First-principles data

| crystal | system | theory | remark | result |
|---|---|---|---|---|
| near-interface oxygen vacancy in a-HfO2/a-SiO2 | 2.0 Å into the amorphous HfO2 from interface 1, total charge 0, reaction: among the atoms of the O vacancy + H2, a step that breaks Hf-H, Hf-O, Hf-H, Hf-O, Hf-O and Hf-H and forms Hf-O, Hf-H, Hf-O, Hf-O, Hf-O, Hf-O, Hf-H, Hf-H and O-Si | HISS | one path at one site in one model; may include a change elsewhere in the stack; the start differs between HSE06 and r2SCAN; not checked against measurements | formation energy of the initial state from the neutral site and gas-phase H2 -0.65 eV |
| ordinary Al–O bond in the vicinity of the interface of amorphous HfO2 on amorphous Al2O3 | 1.3 Å into the amorphous Al2O3 from interface 1, total charge 0, reaction: Al-O + H2 → Al-H + H-O | r²SCAN+rVV10 | one path at one site in one model; the bonds that change differ from those named; not checked against measurements | formation energy of the initial state from the neutral site and gas-phase H2 0.71 eV; transition-state energy relative to the isolated neutral site and gas-phase H2 2.03 eV; EFS − E(site⁰) − E(H2, gas) 1.72 eV |